Simulation summary

AgLiKF$_6$ (C2, No. 5) by r2SCAN shifted to the HSE06 gap → theoretical blueshift of the absorption onset from the bandgap 0.06 eV, absorption threshold for vertical transitions at α = 10 μm⁻¹ 3.50 eV, direct-transition absorption coefficient α(589 nm) 0.00 per μm, theoretical maximum power conversion efficiency of a 0.5 μm thick solar cell from direct absorption 4.9 %
AuP (Imma, No. 74) by r2SCAN shifted to the HSE06 gap → theoretical blueshift of the absorption onset from the bandgap 0.73 eV, absorption threshold for vertical transitions at α = 10 μm⁻¹ 2.22 eV, direct-transition absorption coefficient α(589 nm) 4.6 per μm, theoretical maximum power conversion efficiency of a 0.5 μm thick solar cell from direct absorption 15.3 %
Tl2CaNb2O7 (C2/m) by r2SCAN+rVV10 shifted to the HSE06 gap → theoretical blueshift of the absorption onset from the bandgap 1.58 eV, absorption threshold for vertical transitions at α = 10 μm⁻¹ 4.16 eV, direct-transition absorption coefficient α(589 nm) 0.00 per μm, theoretical maximum power conversion efficiency of a 0.5 μm thick solar cell from direct absorption 0.1 %
Ba$_3$GeN (C2/m, No. 12) by r2SCAN+rVV10 shifted to the HSE06 gap → theoretical blueshift of the absorption onset from the bandgap 0.24 eV, absorption threshold for vertical transitions at α = 10 μm⁻¹ 1.00 eV, direct-transition absorption coefficient α(589 nm) 30 per μm, theoretical maximum power conversion efficiency of a 0.5 μm thick solar cell from direct absorption 8.5 %
V2O3 (P21/c) by r2SCAN+U shifted to the HSE06 gap → theoretical blueshift of the absorption onset from the bandgap 0.04 eV, absorption threshold for vertical transitions at α = 10 μm⁻¹ 2.47 eV, direct-transition absorption coefficient α(589 nm) 0.00 per μm, theoretical maximum power conversion efficiency of a 0.5 μm thick solar cell from direct absorption 14.6 %
GeS (P42/mnm) by r2SCAN shifted to the HSE06 gap → theoretical blueshift of the absorption onset from the bandgap 0.15 eV, absorption threshold for vertical transitions at α = 10 μm⁻¹ 1.49 eV, direct-transition absorption coefficient α(589 nm) 39 per μm, theoretical maximum power conversion efficiency of a 0.5 μm thick solar cell from direct absorption 10.7 %
NpIn$_2$Cl$_6$ (P4$_2$/mnm, No. 136) by r2SCAN+rVV10 shifted to the HSE06 gap → theoretical blueshift of the absorption onset from the bandgap 0.17 eV, absorption threshold for vertical transitions at α = 10 μm⁻¹ 2.64 eV, direct-transition absorption coefficient α(589 nm) 1.9 per μm, theoretical maximum power conversion efficiency of a 0.5 μm thick solar cell from direct absorption 21.0 %
TiPb$_3$O$_6$ (Cmc2$_1$, No. 36) by r2SCAN shifted to the HSE06 gap → theoretical blueshift of the absorption onset from the bandgap 0.18 eV, absorption threshold for vertical transitions at α = 10 μm⁻¹ 2.66 eV, direct-transition absorption coefficient α(589 nm) 0.00 per μm, theoretical maximum power conversion efficiency of a 0.5 μm thick solar cell from direct absorption 17.5 %
BiLa$_2$Tl$_3$S$_6$ (C2/m, No. 12) by r2SCAN shifted to the HSE06 gap + SOC → theoretical blueshift of the absorption onset from the bandgap 0.64 eV, absorption threshold for vertical transitions at α = 10 μm⁻¹ 2.29 eV, direct-transition absorption coefficient α(589 nm) 1.2 per μm, theoretical maximum power conversion efficiency of a 0.5 μm thick solar cell from direct absorption 13.4 %
MnCs$_2$Br$_5$ (P4/mmm, No. 123) by r2SCAN+U+rVV10 shifted to the HSE06 gap → theoretical blueshift of the absorption onset from the bandgap 0.05 eV, absorption threshold for vertical transitions at α = 10 μm⁻¹ 1.96 eV, direct-transition absorption coefficient α(589 nm) 14 per μm, theoretical maximum power conversion efficiency of a 0.5 μm thick solar cell from direct absorption 28.8 %
WRb$_2$Br$_4$Cl$_2$ (C2/m, No. 12) by r2SCAN+U+rVV10 shifted to the HSE06 gap → theoretical blueshift of the absorption onset from the bandgap 0.33 eV, absorption threshold for vertical transitions at α = 10 μm⁻¹ 3.35 eV, direct-transition absorption coefficient α(589 nm) 0.26 per μm, theoretical maximum power conversion efficiency of a 0.5 μm thick solar cell from direct absorption 17.8 %
Cr$_3$GaMn$_2$Se$_8$ (R$\bar{3}$m, No. 166) by r2SCAN shifted to the HSE06 gap → theoretical blueshift of the absorption onset from the bandgap 0.10 eV, absorption threshold for vertical transitions at α = 10 μm⁻¹ 2.15 eV, direct-transition absorption coefficient α(589 nm) 6.6 per μm, theoretical maximum power conversion efficiency of a 0.5 μm thick solar cell from direct absorption 24.8 %
AuAsTe (Pca2$_1$, No. 29) by r2SCAN+rVV10 shifted to the HSE06 gap → theoretical blueshift of the absorption onset from the bandgap 0.30 eV, absorption threshold for vertical transitions at α = 10 μm⁻¹ 1.41 eV, direct-transition absorption coefficient α(589 nm) 71 per μm, theoretical maximum power conversion efficiency of a 0.5 μm thick solar cell from direct absorption 18.5 %
RuK$_2$Cl$_4$F$_2$ (C2/m, No. 12) by r2SCAN shifted to the HSE06 gap → theoretical blueshift of the absorption onset from the bandgap 0.62 eV, absorption threshold for vertical transitions at α = 10 μm⁻¹ 3.30 eV, direct-transition absorption coefficient α(589 nm) 0.00 per μm, theoretical maximum power conversion efficiency of a 0.5 μm thick solar cell from direct absorption 3.7 %
Tl2NpSnS4 (P2/m) by r2SCAN+rVV10 shifted to the HSE06 gap → theoretical blueshift of the absorption onset from the bandgap 0.49 eV, absorption threshold for vertical transitions at α = 10 μm⁻¹ 2.61 eV, direct-transition absorption coefficient α(589 nm) 4.5 per μm, theoretical maximum power conversion efficiency of a 0.5 μm thick solar cell from direct absorption 17.5 %
NpCuCsSe$_3$ (Cmcm, No. 63) by r2SCAN+rVV10 shifted to the HSE06 gap → theoretical blueshift of the absorption onset from the bandgap 0.33 eV, absorption threshold for vertical transitions at α = 10 μm⁻¹ 2.32 eV, direct-transition absorption coefficient α(589 nm) 0.61 per μm, theoretical maximum power conversion efficiency of a 0.5 μm thick solar cell from direct absorption 16.7 %